Simulation summary

InGaPSb (Pmm2) by HSE06 => lowest optical phonon at the zone centre (negative if imaginary) 36.18 cm⁻¹